Calculated properties

At the r2SCAN level, Sb_S in PtSSe (space group C2/m, #12) (1 out of 12) shows a density of states within about 0.4 eV of the Fermi level of 0.174 states/eV per atom.
According to LDA, Hf3Nb2Ga3 (space group P63/mcm) has a density of states within about 0.4 eV of the Fermi level of 0.546 states/eV per atom.